Relaxed structures from a DFT study of C on B's site next to O on N's site in BN (P63/mmc); at the measured lattice

They can include metastable forms, forms that only their symmetry keeps from distorting, and reference structures, such as a clean host or a free molecule. Many lattices were held, and may come from another functional. Learned potentials proposed many of the starting structures, and made any amorphous part.

A supercell with the defect (83 B, 1 C, 83 N and 1 O atoms), relaxed in r2SCAN:
168
Lattice="-8.764 6.5056 -6.661 -8.764 6.5056 6.661 8.764 6.5056 -6.661" pbc="T T T"
B -1.299 12.224 -11.914
N -1.22 13.669 -11.732
B -6.249 9.404 -8.327
B -3.743 9.405 -8.332
B -1.237 9.408 -8.325
B 1.262 9.408 -8.297
B 3.765 9.406 -8.302
N -4.996 10.127 -8.329
N -2.492 10.128 -8.332
N 0.013 10.13 -8.297
N 2.515 10.129 -8.27
B -4.995 11.572 -8.332
B -2.488 11.573 -8.323
B 0.02 11.578 -8.263
N -6.249 12.295 -8.332
N -3.743 12.295 -8.332
N -1.238 12.295 -8.295
B -6.248 13.741 -8.34
B -3.744 13.74 -8.329
B -1.238 13.739 -8.293
N -4.997 14.464 -8.334
N -2.492 14.463 -8.318
B -4.997 15.91 -8.335
N -6.249 16.633 -8.349
O -8.999 17.942 -5.674
B -8.856 16.625 -5.256
N 6.214 5.035 -5.066
N -10.068 15.877 -5.073
N -7.566 15.975 -5.068
N -3.765 5.095 -5.016
N -1.264 5.081 -5.004
N 1.235 5.067 -4.988
N 3.731 5.053 -4.98
B -4.996 5.841 -4.977
B -2.508 5.812 -5.016
B -0.011 5.798 -4.999
B 2.487 5.785 -4.986
B 4.98 5.771 -5.005
N -0.002 7.244 -5.004
N 2.501 7.23 -4.993
N 5.011 7.215 -5.011
N -4.977 7.273 -4.983
N -2.497 7.258 -5.017
B 3.758 7.945 -4.996
B 6.282 7.913 -5.017
B -6.223 7.976 -4.976
B -3.735 7.995 -5.01
B -1.247 7.977 -5.011
B 1.251 7.961 -4.997
N -8.749 9.359 -4.972
N -6.253 9.417 -5.016
N -3.753 9.437 -5.018
N -1.255 9.422 -5.008
N 1.248 9.405 -4.994
N 3.756 9.388 -4.986
B -10.005 10.092 -4.987
B -7.513 10.12 -4.988
B -0.003 10.138 -4.996
B 2.502 10.119 -4.983
B -5.009 10.155 -5.018
B -2.504 10.156 -5.012
N -10.016 11.546 -4.989
N -7.522 11.572 -4.994
N -5.024 11.602 -5.009
N -2.519 11.601 -5.007
N -0.012 11.582 -4.987
B -8.774 12.291 -4.997
B -6.281 12.321 -4.999
B -3.774 12.328 -5.006
B -1.264 12.314 -4.995
N -8.783 13.744 -5.015
N -6.293 13.778 -4.997
N -3.788 13.777 -5.001
N -1.275 13.759 -4.99
B -10.048 14.439 -5.008
B -7.548 14.505 -5.021
B -5.044 14.507 -4.996
B -2.529 14.487 -4.993
N -5.057 15.963 -4.973
B -8.736 7.899 -4.933
B -6.313 16.701 -4.932
N -6.271 5.162 -4.815
N -7.443 7.204 -4.812
C -7.416 5.861 -4.407
B -2.494 2.899 -1.665
B 0.011 2.897 -1.671
N -1.241 3.621 -1.665
N 1.263 3.621 -1.665
B -1.241 5.067 -1.664
B 1.263 5.067 -1.67
N -2.493 5.79 -1.654
N 0.011 5.789 -1.673
B -2.492 7.236 -1.666
B 0.011 7.235 -1.688
N -3.744 7.959 -1.65
N -1.241 7.958 -1.695
N 1.263 7.958 -1.692
B -11.256 9.403 -1.658
B -3.745 9.404 -1.676
B -1.24 9.404 -1.719
B 1.263 9.404 -1.709
N -12.509 10.127 -1.664
N -10.004 10.126 -1.655
N -4.997 10.127 -1.666
N -2.493 10.127 -1.71
N 0.011 10.125 -1.738
B -15.015 11.573 -1.688
B -12.509 11.572 -1.665
B -10.005 11.572 -1.663
B -7.502 11.572 -1.661
B -4.998 11.573 -1.68
B -2.493 11.573 -1.721
B 0.011 11.573 -1.721
N -13.761 12.295 -1.667
N -11.257 12.296 -1.666
N -8.753 12.296 -1.667
N -6.25 12.296 -1.671
N -3.746 12.296 -1.7
N -1.243 12.297 -1.738
B -13.761 13.741 -1.668
B -11.255 13.742 -1.67
B -8.753 13.742 -1.669
B -6.25 13.742 -1.668
B -3.746 13.742 -1.687
B -1.242 13.741 -1.707
N -15.013 14.464 -1.667
N -12.508 14.464 -1.668
N -10.004 14.466 -1.673
N -7.501 14.466 -1.663
N -4.998 14.466 -1.668
N -2.494 14.465 -1.687
N -3.745 3.622 -1.643
B -6.252 5.07 -1.551
B -3.746 5.068 -1.629
N -4.996 5.791 -1.591
B -7.5 7.231 -1.551
B -4.996 7.236 -1.606
N -8.752 7.958 -1.606
N -6.248 7.959 -1.592
B -8.752 9.402 -1.636
B -6.249 9.403 -1.634
N -7.501 10.127 -1.644
N -7.497 5.793 -1.468
B -2.553 10.096 1.606
N -2.491 2.858 1.676
B -3.75 3.591 1.681
N -3.761 5.038 1.688
N -6.27 5.057 1.69
B -7.523 5.789 1.682
B -5.017 5.769 1.691
B -2.512 5.759 1.683
N -7.532 7.235 1.69
N -5.029 7.215 1.693
N -2.527 7.206 1.684
B -6.28 7.948 1.69
B -3.781 7.932 1.682
B -8.784 7.966 1.68
N -11.297 9.427 1.671
N -8.788 9.411 1.677
N -6.287 9.395 1.687
N -3.794 9.377 1.667
B -10.038 10.141 1.667
B -7.534 10.127 1.68
B -5.038 10.112 1.68
B -12.548 10.157 1.674
N -7.501 5.79 4.95
B -7.501 7.233 4.974
N -8.753 7.958 4.976
